Simulation summary

r2SCAN+rVV10 run on clean (11-20) surface of the 4H polytype of SiC, surface C atom (bonded to 3 Si, and to C of the adsorbate; level with the adsorbate-free surface's top heavy atom) beside intact adsorbed aniline, surface coverage 0.93 nm⁻² finished: min. C-Si bond distance = 1.85 Å, longest C-Si bond distance = 1.92 Å, carbon–carbon bond length to the adsorbed species = 1.58 Å